| crystal | space group | method | ε$_{∞}$ (polaron model input) | static dielectric constant used in the polaron calculation |
|---|---|---|---|---|
| rhodium orthophosphate | Imma, orthorhombic | DFT-r2SCAN | 4.64 | 6.8 |
| LiSbO3 | Pnna | DFT-r2SCAN | 3.55 | 12.1 |
| Sr3(BO3)P | P63/mmc | DFT-r2SCAN | 4.39 | 11.9 |
| lithium indate | I4$_{1}$/amd, tetragonal | DFT-r2SCAN | 3.96 | 21.7 |